Simulation summary

Nb₃Co [Pm3̄n] by r2SCAN -> shear elastic modulus 82 GPa, Young modulus 216 GPa
Zr₆PtSn [Pm3̄] by r2SCAN -> shear elastic modulus 49 GPa, Young modulus 129 GPa
Ca₇ZnSc₁₆Se₃₂ [C2/m] by r2SCAN -> shear elastic modulus 33 GPa, Young modulus 81 GPa
NbVCo [Amm2] by r2SCAN -> shear elastic modulus 72 GPa, Young modulus 193 GPa
K₄HfO₄ [P1̄] by r2SCAN -> shear elastic modulus 15 GPa, Young modulus 41 GPa
tricopper silicide [P6₃/mmc] by PBEsol -> shear elastic modulus 60 GPa, Young modulus 161 GPa
BaDy₂MnO₅ [Pnma] by r²SCAN+U -> shear elastic modulus 67 GPa, Young modulus 173 GPa
PbBi12O20 [I23] by r2SCAN -> shear elastic modulus 33 GPa, Young modulus 84 GPa
Ag2HgGeTeS3 [P1] by r²SCAN+rVV10 -> shear elastic modulus 14 GPa, Young modulus 38 GPa
olivine-type Mg₂SiS₄ [Pnma] by r²SCAN+rVV10 -> shear elastic modulus 34 GPa, Young modulus 87 GPa
YBi₃O₆ [Ia3̄] by r2SCAN -> shear elastic modulus 15 GPa, Young modulus 45 GPa
BaHfN₂ [P4/nmm] by r²SCAN+rVV10 -> shear elastic modulus 45 GPa, Young modulus 120 GPa
Pd₁₆PbSi₁₅ [Cm] by r2SCAN -> shear elastic modulus 55 GPa, Young modulus 147 GPa
Al2IrO6 [P42/mnm] by r²SCAN+rVV10 -> shear elastic modulus 128 GPa, Young modulus 329 GPa
SrAg6Si2 [P4/mmm] by r2SCAN -> shear elastic modulus 33 GPa, Young modulus 87 GPa
stannite-type silver zinc tin sulfide by r2SCAN -> shear elastic modulus 18 GPa, Young modulus 49 GPa
TlGeS2 [Pnma] by r2SCAN -> shear elastic modulus 10 GPa, Young modulus 26 GPa
cubic potassium zinc fluoride by r²SCAN+rVV10 -> shear elastic modulus 41 GPa, Young modulus 108 GPa [measured: shear modulus 39.2 GPa (cubic perovskite, 295 K, Hill average of measured single-crystal elastic constants, ultrasonic pulse)]
Li₂HgSnTe₄ [I4̄2m] by r²SCAN+rVV10 -> shear elastic modulus 11 GPa, Young modulus 29 GPa
CuSbP₂Te₆ [R3̄] by r²SCAN+rVV10 -> shear elastic modulus 13 GPa, Young modulus 32 GPa
Zr₁₅InSi₁₆ [Cm] by r2SCAN -> shear elastic modulus 81 GPa, Young modulus 204 GPa
Hf₅Si₄ [P4₁2₁2] by r2SCAN -> shear elastic modulus 95 GPa, Young modulus 237 GPa
Li2IrIn [F-43m] by r2SCAN -> shear elastic modulus 31 GPa, Young modulus 83 GPa
La₂PbHO [I4̄m2] by r²SCAN+rVV10 -> shear elastic modulus 33 GPa, Young modulus 86 GPa
LaFeTeO₆ [P312] by r²SCAN+U -> shear elastic modulus 56 GPa, Young modulus 148 GPa
CaThV₂O₈ [I4̄m2] by r²SCAN+U -> shear elastic modulus 43 GPa, Young modulus 115 GPa
CsAg3Se2 [C2/m] by r²SCAN+rVV10 -> shear elastic modulus 14 GPa, Young modulus 38 GPa
Nb₅Pd₄P₄ [I4/m] by PBEsol -> shear elastic modulus 84 GPa, Young modulus 224 GPa
La2BiTe [I41/amd] by r2SCAN -> shear elastic modulus 29 GPa, Young modulus 75 GPa
Hf₅Si₃N [P6₃/mcm] by PBEsol -> shear elastic modulus 121 GPa, Young modulus 295 GPa
Li₂Cd₃O₄ [R3̄m] by r2SCAN -> shear elastic modulus 54 GPa, Young modulus 142 GPa
BaGe₇N₁₀ [Pc] by r²SCAN+rVV10 -> shear elastic modulus 72 GPa, Young modulus 182 GPa